DFT results

## rhombohedral KCu4Se2 (R-3m, no. 166), (11-20) surface
r²SCAN results
work function Φ: 3.2 eV

## α-cristobalite SiO2
HSE results
magnetization M: 0.0 μ_B/atom

## hexagonal SiP2O7 (P63/m, no. 176)
r²SCAN results
equilibrium crystal shape (ECS) elongation: 1.43
flatness of the equilibrium crystal shape: 1
largest {hkl} Wulff area fraction: 26 %
weighted surface energy of the Wulff shape: 1.12 J/m2
energy of formation for a particle 5 nanometres in size: -2.396 eV per atom
Wadell sphericity of the Wulff polyhedron: 0.928

## TcAl (Cmmm), no spin
r²SCAN results
cell volume per atom: 14 Å3/atom